SiCl4 on F-functionalized α-cristobalite SiO2(101) (4.9 F per nm²) (0.61 intact molecules per nm²) was studied in RPA@PBEsol//r2SCAN+rVV10 (remark: not checked against measurements), where its adsorption energy (negative if bound) equals -0.26 eV.